Calculated properties

At the r²SCAN level, CaPtH6 [F-43m] shows a mean ΔE for complete H2 loss of 0.62 eV per molecule and a theoretical weight loss on complete H2 release of 2.51 %.